Simulation summary

HfO2 in Pca21, Ti on Hf's site next to a vacancy of O, charge -2, spin 1, on the O site with 4 Hf at a mean 2.18 Å, about C1 symmetry, nucleus: O with 3 Hf at 2.02 to 2.15 Å, 3.5 Å from the atom with the most spin by HSE06 (remark: the electron may be partly the host's own) -> ¹⁷O A-tensor eigenvalue of smallest magnitude -2.03 MHz, intermediate-magnitude principal value of the ¹⁷O hyperfine tensor -2.13 MHz, ¹⁷O A-tensor eigenvalue of largest magnitude -4.74 MHz, core contribution to the ¹⁷O Fermi contact term 0.56 MHz